First-principles data

Crystal	Space group	Case	Functional	Remark	Formation enthalpy [eV]
ordered InP0.25Sb0.75	#25	neutral In-on-P antisite defect (In_{P}), 32-atom cell, from the pure elements	r²SCAN	doubtful: it includes the strain energy of another functional's geometry	1.35